## Mg2C (Fm-3m)
PET-OMat-S (machine-learned potential) results
volume: 13.6 Å³/atom

## Ga4Sb3P (P-43m)
rev-vdW-DF2 results
volume: 27.0 Å³/atom

## CaMgC3 (Pmn21)
PET-MAD-S 1.6 (machine-learned potential) results
volume: 14.6 Å³/atom

## Nb2Pd (P4/nmm), under an applied pressure of 2 GPa
HSE12s results
volume: 16.6 Å³/atom

## Lu2Se3 (P-3m1)
HSE06 hybrid DFT results
volume: 29.6 Å³/atom

## LaPtGe3 (I4mm)
HSE12s results
volume: 20.1 Å³/atom

## MgScZnPt (P4mm)
r2SCAN meta-GGA results
volume: 17.4 Å³/atom

## HfAg5 (P4/mmm), (001) plane strained biaxially by +1%
mBEEF results
volume: 18.0 Å³/atom

## CaAgAsO4 (Cmcm)
MACE-MPA-0+D3(BJ) (machine-learned potential) results
volume: 14.1 Å³/atom

## MgBiS2I (C2/m)
DFT (PBEsol) results
volume: 24.9 Å³/atom

## AgNiP (F-43m)
r2SCAN meta-GGA results
volume: 15.0 Å³/atom

## layered LiMoO2 (R-3m), under an applied pressure of 6 GPa
PET-OMat-S (machine-learned potential) results
volume: 9.1 Å³/atom

## InGa4P5 (R3m), +2% [0001] uniaxial strain
r2SCAN meta-GGA results
volume: 21.6 Å³/atom

## GeSbTe3 (R3m), -2.4% [1-100] uniaxial strain
r2SCAN+rVV10 results
volume: 30.0 Å³/atom

## HfTiSe2Te2 (Pm)
r2SCAN+D3(BJ) results
volume: 26.3 Å³/atom

## Ag2AuTlTiTe4 (P-42m)
r2SCAN meta-GGA results
volume: 33.4 Å³/atom

## ReMo3Se8 (P-6m2)
rVV10 results
volume: 21.3 Å³/atom

## HfRuCuSi2 (I-4m2), (001) plane strained biaxially by +2.25%
TM results
volume: 14.6 Å³/atom

## BaPtAuGe2 (I-4m2)
HSE06 hybrid DFT results
volume: 22.4 Å³/atom

## SrIrIn2 (Cmcm)
r2SCAN+rVV10 results
volume: 23.8 Å³/atom

## NaSr2AcTe2Se2 (P2/m), +1% [010] uniaxial strain
PET-OMat-S (machine-learned potential) results
volume: 34.3 Å³/atom

## Ba2ZnH6 (P-3m1)
r2SCAN meta-GGA results
volume: 13.4 Å³/atom

## NbGa (Cmcm), -1% biaxial strain in the (010) plane
r2SCAN meta-GGA results
volume: 16.3 Å³/atom

## HfS (I41md)
MS1 results
volume: 16.9 Å³/atom